Calculated properties

Formula  Space group  System  Theory  Remark  Result
Rh  Fm3̄m, No. 225  freestanding 3.08-nm-thick (111)-oriented thin film, 14 layers of atoms, upper face decorated with ordered oxygen adatoms (8 nm⁻²), J ∥ [101̄], T = 300 K  RPBE on rescaled r2SCAN geometries  not checked against measurements  ballistic conductance per width 60.3 G₀/nm; ballistic conductance per cross-sectional area 1.50 ×10¹⁵ S/m²; ratio to the bulk's ballistic conductance per area 0.664; ratio to the bulk's conductivity (at the same constant relaxation time) 0.469
MoS₂  -  Mo primary knock-on atom (PKA), 2H stacking, CN = 6 (S), N = 150 atoms, T = 0 K, lattice from r2SCAN+rVV10, recoil tilted ~3° from [0001], 48° from the vector to a bonded atom, impact parameter b = 0.2 Å for the S 4.7 Å downrange, E_PKA = 15.7 eV, single run  RPBE on r2SCAN geometries  not checked against measurements; run without spin, though a magnetic state lies lower  energy stored in the relaxed damage 7.22 eV
clean Al(100) surface after uptake of 0.8 N atoms/nm²  -  surface unit cell of 1.27 nm²  r2SCAN+rVV10  a rebuilt layer, which a real surface needn't reach  mean Bader charge before the modification (surface Al bonded to 1 N of the added atoms) 0.00 e; mean Bader charge after the modification (surface Al bonded to 1 N of the added atoms) 0.77 e; mean length of the intact back bonds to Al before the modification (surface Al bonded to 1 N of the added atoms) 2.839 Å; mean length of the intact back bonds to Al after the modification (surface Al bonded to 1 N of the added atoms) 2.880 Å
Ni₂Si  Pnma, No. 62  Sc diffusion via vacancies, Ni-substitutional, in a pair with V_Ni, axes chosen so that c > a > b, rich limits at Δμi = 0 or zero vacancy formation energy, whichever is reached first, without other compounds  PBEsol on r2SCAN geometries  the same calculation in r2SCAN missed its lab check; diffusion in real samples may be far faster  activation energy of diffusion with equilibrium vacancies (Ni-rich) 2.77 eV; activation energy of diffusion with equilibrium vacancies (Si-rich) 1.83 eV
antipolar orthorhombic (Pbca) ZrO2 with Sn on 6.25% of the cation sites  -  clamped to the polar phase's (001) plane at -2% biaxial strain, in its own lowest orientation, one quasi-random Zr30Sn2O64 cell  r²SCAN  not checked against measurements  energy relative to the polar Pca21 film -29.7 meV per formula unit
W(001)/orthorhombic Hf₀.₅Zr₀.₅O₂/W(001) stack  -  W atom (bonded to 1 H at 1.81 Å and 8 W at 2.64 to 3.33 Å; bonded to the added H; in the electrode's outer plane that the polarization points away from) at interstitial H (1.5 Å into the orthorhombic Hf0.5Zr0.5O2 from the electrode's outer plane that the polarization points away from) in a stack  LAK ΔSCF on r2SCAN geometries  atoms' shifts narrowly missed their lab check; one small model of the interface  core-level W 4f binding-energy shift (relative to the same atom without the defect) 0.03 eV
clean C54-TiSi₂(001)  -  C atom (in C2H6Al; bonded to 3 H and Al) of reacted AlHMe2 (split into C2H6Al (on Si and Ti) and H (on Si and Ti)), adsorbed at an areal density of 0.64/nm²  r2SCAN ΔSCF on r2SCAN+rVV10 geometries  its lab check passed, but had no case like this; the thin slab distorts; the surface is metastable, as it has a lower form; other products may be lower  core-level C 1s binding energy (from the Fermi level, calibrated to one measured line) 284.15 eV
H diffusion toward the bulk at the Si-terminated Mo₃Si(110) surface  -  weakest-bound adatom at 10.3 H/nm² coverage (7 per cell), other adatoms staying on the surface, most stable site within 2.15 Å of the surface → most stable site at 2.15–4.3 Å depth, tunneling neglected  r2SCAN+rVV10 + harmonic transition-state theory on rescaled rev-vdW-DF2 geometries and vibrations  not checked against measurements  log10 of the rate constant in s⁻¹ (200 °C) 4.4; log10 of the rate constant in s⁻¹ (300 °C) 6.0; log10 of the rate constant in s⁻¹ (400 °C) 7.1